1. bare Ru(0001) slab, triethylaluminium adsorbed on a full inhibitor layer of aniline (bound by aniline → C6H6N* + ½ H2; 1.9 per nm²), cell footprint 1.57 nm²: transition-state theory on rev-vdW-DF2//r²SCAN+rVV10 (remark: not checked against measurements; with estimated vibrations) activation energy of non-dissociative desorption at 250 °C (Arrhenius) 1.64 eV, log10 k$_{des}$ (k$_{des}$ in s⁻¹) for desorption of the intact molecule at 150 °C 0.3, log10 k$_{des}$ (k$_{des}$ in s⁻¹) for desorption of the intact molecule at 250 °C 4.1, log10 k$_{des}$ (k$_{des}$ in s⁻¹) for desorption of the intact molecule at 350 °C 6.6
2. isolated neutral Xe–Ta diatomic system, state: lowest found, energy reference: free atoms: scalar-relativistic r²SCAN (remark: not checked against measurements) pair potential V(r) at r = 0.9 Å 486.3 eV, pair potential V(r) at r = 1 Å 314.5 eV, pair potential V(r) at r = 1.1 Å 207.6 eV
3. indium-doped wurtzite Al$_{0.83}$Sc$_{0.17}$N (2.08% of cation sites), cell relaxed to zero stress, single Al$_{39}$Sc$_{8}$InN$_{48}$ SQS, all units switched together via the layered hexagonal phase: r²SCAN+rVV10 (remark: not checked against measurements) ferroelectric switching barrier 162.3 meV per formula unit, reaction energy of polarization switching, E$_{final}$ − E$_{initial}$, without dopant rearrangement 1.5 meV per formula unit, spontaneous polarisation along c, taken as half the switched charge 124.1 μC/cm2
4. yttrium copper germanide YCu$_{2}$Ge$_{2}$ (space group No. 139), r2SCAN-optimized geometry: r²SCAN+SOC + Boltzmann transport with a constant relaxation time (remark: the same calculation in r2SCAN missed its lab check on Hall coefficients for a constant mean free path) initial slope dρ_H/dB of the ordinary Hall resistivity for B ∥ a at 295 K (negative if electron-like) 1.08 ×10⁻¹⁰ m³/C, low-field ordinary R$_{H}$ (295 K, H ∥ c) 0.070 ×10⁻¹⁰ m³/C, ordinary Hall coefficient R$_{0}$ in the weak-field limit at 295 K, averaged over directions (negative for electron-like carriers) 0.742 ×10⁻¹⁰ m³/C